DFT results

Within GGA-PBEsol, LiYRhSb (F-43m) is found to have an energy of formation of -0.87 eV per atom.

Within rVV10, Sn3Se4 (C2/m) (remark: doubtful: it includes the strain energy of another functional's geometry) is found to have an energy of formation of -0.35 eV per atom.

Within HSE06, Mg2Ta2O7 (#12) is found to have an energy of formation of -2.89 eV per atom.

Within HSE06, AuSnSb (#31) (remark: doubtful: it includes the strain energy of another functional's geometry) is found to have an energy of formation of -0.08 eV per atom.

AgNiP (#187) was studied in RPA@r²SCAN (remark: doubtful: it includes the strain energy of another functional's geometry), where its energy of formation equals 0.04 eV per atom.

Within MS-PBEl, Zr4IrGa (#97) is found to have an energy of formation of -0.58 eV per atom.

Within MS-PBEl, PtPN (#198) is found to have an energy of formation of -0.20 eV per atom.

Within GGA-PBEsol, ZrMnCo3Cu (R3m) is found to have an energy of formation of -0.14 eV per atom.

Within HSE06, Sc3GeS2 (#164) is found to have an energy of formation of -1.66 eV per atom.

lithium thiophosphate (#215) was studied in GGA-PBEsol, where its energy of formation equals -0.91 eV per atom.

Within HSE06, TiNbMo6 (#38) (remark: doubtful: it includes the strain energy of another functional's geometry) is found to have an energy of formation of -0.09 eV per atom.

Ge2As2S5 (#164) was studied in LDA, where its energy of formation equals -0.29 eV per atom.

Within SG4, InBPSb (#25) is found to have an energy of formation of 0.06 eV per atom.

V2MoP3 (#155) was studied in vdW-DF-cx (remark: doubtful: it includes the strain energy of another functional's geometry), where its energy of formation equals -0.82 eV per atom.

Within LDA, Au3PSe4 (#31) (remark: doubtful: it includes the strain energy of another functional's geometry) is found to have an energy of formation of 0.10 eV per atom.

Sc2AsTe (R-3m) was studied in GGA-PBEsol, where its energy of formation equals -1.37 eV per atom.

Within r²SCAN, Lu2ScF9 (#148) is found to have an energy of formation of -4.27 eV per atom.

WFeCoSi (#216) was studied in BEEF-vdW, where its energy of formation equals -0.09 eV per atom.

CsCdClBr2 (#11) was studied in LDA (remark: doubtful: it includes the strain energy of another functional's geometry), where its energy of formation equals -1.53 eV per atom.

Ti2VMo2 (#166) was studied in GGA-PBEsol, where its energy of formation equals -0.08 eV per atom.

Within GGA-PBEsol, Sr2PtO4 (#65) is found to have an energy of formation of -1.96 eV per atom.

Na5PS (P4/mmm) was studied in GGA-PBEsol, where its energy of formation equals -0.61 eV per atom.

Within HSE06, LuScSe2 (#160) is found to have an energy of formation of -1.77 eV per atom.

Within vdW-DF3-opt2, Nb2S5 (#15) (remark: doubtful: it includes the strain energy of another functional's geometry) is found to have an energy of formation of -0.86 eV per atom.